DFT results

Ti4Co [I4/m], Fe substituting for Co, 1 in 5 by DFT (PBEsol) -> near-Fermi-level density of states (DOS, window half-width ≈ 0.4 eV) 1.300 states/eV per atom
SnGeSb4Te8 [C2/m] by rev-vdW-DF2 -> ΔHf -0.15 eV per atom
Zr2Ta3Fe [R-3m] by DFT (r2SCAN) -> crystallographic density Dx 11.62 g cm⁻³, average nearest-neighbor distance 2.744 Å, lattice parameter a 5.627 Å, c-axis lattice parameter 12.21 Å, average distance d_avg from Ta to the 12 nearest atoms 2.942 Å
ordered Ge3.5Si3.5C [P1], tin atom occupying a silicon lattice site (SnSi) (site 2 of 7), 1 in 14 by DFT (PBEsol) -> energy of substitution 0.73 eV
ScTa2Ru [Immm], (100)-oriented surface, 9.5 Å film by DFT (LDA) (remark: doubtful: it includes the strain energy of another functional's geometry) -> surface formation energy 2.81 J/m^2
GeBi2Te4 [R-3m], titanium atom occupying a bismuth lattice site (TiBi), 1 in 8 by hybrid DFT (HSE06) (remark: doubtful) -> calculated largest energy gap near the Fermi level 1.017 eV [expt.: undoped GeBi2Te4 (trigonal, R-3m): band gap = 0.19 eV]
BaSrCa2Zr2Ti2O12 [R3m] by LAK -> hole conductivity effective mass (directional harmonic mean) 1.440 mₑ
IrRh8 [I4/mmm], (001) surface, 5.7 Å film by DFT (PBEsol) -> surface formation energy 2.87 J/m^2
Zr4Ga2BC [P2/m] by PET-OMAD-S (machine-learned potential) -> volume 16.9 A^3/atom
Cd3Hg2ZnTe6 [Pm], neutral cadmium antisite on the tellurium site (CdTe) (site 1 of 6), 24-atom cell, from the pure elements by optB88-vdW (remark: doubtful: it includes the strain energy of another functional's geometry) -> formation enthalpy 2.28 eV
cesium dibromoiodide [R-3m], (11-20)-oriented surface, 6.4 Å film by rev-vdW-DF2 (remark: doubtful: it includes the strain energy of another functional's geometry) -> surface formation energy 0.14 J/m^2
ScMoO2 [R-3m] by r2SCAN+rVV10 -> near-Fermi-level density of states (DOS, window half-width ≈ 0.2 eV) 0.472 states/eV per atom, Fermi-surface average of vF 4.723 10⁵ m/s
Cu8Sb [I4/mmm], (100) surface, 7.8 Å film by DFT (PBEsol) -> surface formation energy 1.50 J/m^2
SrCaCdP2 [Cmc21] by DFT (r2SCAN) -> volume 25.1 A^3/atom
CaMgAuIn [C2/m], (110)-oriented surface, 12.4 Å film by hybrid DFT (HSE06) -> calculated electronic band gap 0.00 eV
HfNi2Cu [I4/mmm] by PET-OMat-S (machine-learned potential) -> Voigt–Reuss–Hill shear modulus 64.59 GPa, Young's modulus (Voigt–Reuss–Hill average) 171.3 GPa, stiffness matrix element C11 213.6 GPa, stiffness matrix element C12 138.0 GPa, stiffness matrix element C13 138.2 GPa, stiffness matrix element C33 221.2 GPa
Ti2In [P63/mmc], (11-20)-oriented surface, 4.7 Å film by hybrid DFT (HSE06) -> near-Fermi-level density of states (DOS, window half-width ≈ 0.2 eV) 1.149 states/eV per atom
Li2InAlSe4 [I-42m], neutral In-on-Al antisite, 40-atom cell by hybrid DFT (HSE06) -> calculated largest energy gap near the Fermi level 2.555 eV, calculated energy of the lowest unoccupied state relative to the highest occupied state 2.555 eV
InGa5Al2N8 [C222], neutral nitrogen antisite on the gallium site (NGa) (site 2 of 3), 32-atom cell by GW (G0W0 from r2SCAN) -> calculated largest energy gap near the Fermi level 1.394 eV, calculated energy of the lowest unoccupied state relative to the highest occupied state 1.394 eV
AlB2-type niobium diboride [P6/mmm] by TPSS -> near-Fermi-level density of states (DOS, window half-width ≈ 0.4 eV) 0.342 states/eV per atom
hafnium germanate [Cmmm], neutral missing oxygen atom (VO) (next to 1 Ge and 2 Hf), 24-atom cell, from the pure elements by MACE-MPA-0 (machine-learned potential) -> formation enthalpy 5.26 eV
RbKAuP [Amm2] by DFT (r2SCAN) -> calculated largest energy gap near the Fermi level 1.094 eV, calculated energy of the lowest unoccupied state relative to the highest occupied state 1.094 eV
CaAl2S2Se2 [Cccm], neutral missing aluminum atom (VAl), 56-atom cell by optB88-vdW -> total magnetization of the cell 1 Bohr magnetons, largest local magnetic moment (spin contribution) 0.545 Bohr magnetons
Pt2Ni3Sn4 [P3m1], neutral Sn-on-Pt antisite (8-fold site), 36-atom cell, from the pure elements by r2SCAN+rVV10 -> formation enthalpy 1.85 eV